Simulation summary

When tetragonal Zr3Fe8In (space group P-4m2) is calculated with r2SCAN, from the Fermi surface, the mean plasma frequency is 2.37 eV.
When B2 ScIr (space group Pm-3m) is calculated with r2SCAN, from the Fermi surface, the mean plasma frequency is 3.65 eV.
When monoclinic La3Ac3B2N7 (space group Cm) is calculated with r2SCAN+rVV10, from the Fermi surface, the mean plasma frequency is 1.36 eV.
We ran r2SCAN+rVV10, from the Fermi surface on hexagonal La2Al2I (space group P-6m2) and found that its mean plasma frequency is 2.89 eV.
When L12 Zr3In is calculated with r2SCAN, from the Fermi surface, the mean plasma frequency is 3.81 eV.
When hexagonal ScNi4B (space group P6/mmm) is calculated with r2SCAN, from the Fermi surface, the mean plasma frequency is 3.78 eV.
We ran r2SCAN, from the Fermi surface on La4Ru3 (space group I-43d) and found that its mean plasma frequency is 0.87 eV.
When HfCuSn (space group P63mc) is calculated with r2SCAN, from the Fermi surface, the mean plasma frequency is 3.35 eV.
We ran PBEsol, from the Fermi surface on tetragonal Lu4ReTe2 (space group I4/mcm) and found that its mean plasma frequency is 2.31 eV.
When rhombohedral Ni4Ge3P9 (space group R3) is calculated with r2SCAN, from the Fermi surface, the mean plasma frequency is 1.95 eV.
When cubic LaH (space group Fm-3m) is calculated with r2SCAN+rVV10, from the Fermi surface, the mean plasma frequency is 4.13 eV.
When orthorhombic CaNiSi2 (space group Cmcm) is calculated with r2SCAN+rVV10, from the Fermi surface, the mean plasma frequency is 4.95 eV.